First-principles data

hexagonal GST-147 (P-3m1), -2.4% equibiaxial strain in (0001) / HSE06@PBE (remark: doubtful: the step to a band edge, which was taken from another method's bands, may not hold here) / calculated VBM–CBM gap: 0.41 eV; vs lab value: GeSb4Te7 (amorphous): optical gap 0.5 eV (film, optical transmission)
Co₃NiSi₄ (R3), -1% equibiaxial strain in (11-20) / DFT (LDA) / calculated VBM–CBM gap: 0.00 eV
ZrO2 (P42/nmc), +1% uniaxial strain along [110], other dimensions held / PBE0@PBE / calculated VBM–CBM gap: 6.69 eV; vs lab value: unstrained ZrO2 (tetragonal, P42/nmc): band gap 5.8 eV
yttrium trifluoride (Pm-3m) / PBE0 / calculated VBM–CBM gap: 9.97 eV